Calculated properties

lutetium chromium lead oxide Lu3CrPbO8 (Cmcm) / PBE+U / maximum spin magnetic moment on a single atom 1.100 Bohr magnetons
MgMn2Se3 (Cmcm), -1.5% biaxial strain in the (001) plane / DFT-PBE / unit-cell parameter a 3.764 Å / b 19.58 Å / c 6.345 Å / density 5.272 g/cc / average nearest-neighbour interatomic distance 2.678 Å / minimum first-shell coordination distance d<sub>min</sub> of Se 2.664 Å
trigonal ZnCuO<sub>2</sub> (P3m1) / MACE-MPA-0 (machine-learned potential) / arithmetic mean of the Voigt and Reuss shear moduli 24.02 GPa / VRH-averaged elastic modulus E 67.78 GPa / c<sub>11</sub> 167.0 GPa / c<sub>12</sub> 123.6 GPa / c<sub>13</sub> 96.81 GPa / c<sub>33</sub> 172.1 GPa
CdMnTe2 (I-42d) / DFT-PBE / atomic volume 34 Å³ per atom
Ge2STe (Pm), -0.8% biaxial strain in the (001) plane / DFT-PBE / largest Ge–ligand distance in the first coordination shell 2.541 Å / (001) out-of-plane strain 0.043 %
KScTi2O6 (Fm-3m) / DFT-PBE / incompressibility 178 GPa
trigonal Si<sub>3</sub>Ge<sub>2</sub>Sn (P3m1), -0.5% uniaxial strain along [0001] / GFN1-xTB (tight binding) / atomic volume 24 Å³ per atom
Mo4S3Se5 (P3m1), P3m1 order with 15% unlike pairs / HSE06@PBE / theoretical direct gap E<sub>g</sub>,dir 1.712 eV
hexagonal Pt<sub>2</sub>Cu<sub>3</sub>La (P6/mmm), -1.6% uniaxial strain along [1-100] / DFT-r2SCAN / mean transverse strain ε<sub>trans</sub> 0.540 %
trigonal CdSiN<sub>2</sub> (P3m1), on the lattice of ZnSiN2 / DFT-PBE / average nearest-neighbour interatomic distance 1.772 Å / average nearest-neighbor distance at the 4-coordinate Cd site 2.074 Å
cubic tungstic oxide, +1% biaxial strain in the (001) plane / DFT-PBE / minimum optical phonon frequency ω<sub>min</sub> at the Γ point (imaginary modes negative) -325.4 cm⁻¹
orthorhombic HgMg<sub>5</sub>O<sub>6</sub> (Cmmm) / BLYP (remark: doubtful: it includes the strain energy of another functional's geometry) / formation energy -2.4 eV/atom
monoclinic HgPCl (Cm), on the lattice of HgPBr / PBE+D4 / N(E) within ~0.2 eV of E<sub>F</sub> 0.096 states/eV per atom
monoclinic MnBaAsCl (Cm), +1.2% biaxial strain in the (001) plane / vdW-DF-C09 / total magnetic moment per atom 0.0 Bohr magnetons per atom
Pb2MgSe2Te (P-3m1) / DFT-PBEsol (remark: without LO-TO splitting) / highest-frequency Γ mode without LO–TO splitting 211 cm⁻¹
triclinic PbMo<sub>6</sub>Se<sub>4</sub>S<sub>4</sub> (P-1) / DFT-PBEsol (remark: doubtful: it includes the strain energy of another functional's geometry) / formation energy -0.7 eV/atom